Calculations on a Cl atom (in Cl2H2O2V; bonded to V) of the adsorbed product of the step O-VOCl2* + H2O → O-VCl2(OH)2* (earlier: VOCl3 binds at O-H and loses Cl as HCl) on low-cristobalite SiO2 (101) facet terminated by single silanols at 4.9/nm² (coverage 0.61 per nm²) with PBEsol ΔSCF on r2SCAN+rVV10 geometries (remark: not checked against measurements; the product may have lower forms) yield a Cl 2p3/2 binding energy minus that of Cl bonded to V in gaseous VOCl3 of -1.09 eV.
Calculations on the W–Si complex (W_Hf–Si_Hf) in monoclinic HfO2 [P2_1/c] (charge +1, C1 symmetry, local vibrational mode: the 2nd highest of 2, mainly a stretch of O-Si) with r²SCAN (remark: its lab check passed, but had no case like this) yield a wave number within the harmonic approximation of 871 cm⁻¹, a harmonic vibrational frequency with silicon-30 substituted for the defect's silicon-28 atom of 864 cm⁻¹ and a ¹⁸O-labelled mode wavenumber in the harmonic approximation (label replacing one ¹⁶O at 1.66 Å from the Si of the defect) of 844 cm⁻¹.